Li7TiSi in P3m1 by r2SCAN => energy of formation -0.04 eV/atom